Calculated properties

With SevenNet-l3i5 (machine-learned potential), we obtain for Tl2Ti2O7 in C2/m a lowest zone-centre optic mode frequency (negative when imaginary) of 66.66 1/cm.
Calculations on CaZnSeTe in R3m with vdW-DF3-opt1 yield a lowest zone-centre optic mode frequency (negative when imaginary) of 15.01 1/cm.